DFT results

DFT-PBEsol run on orthorhombic B₂Ru, neutral missing Ru atom, B-rich case, periodic cell with 24 atoms finished: formation energy = 3.4 eV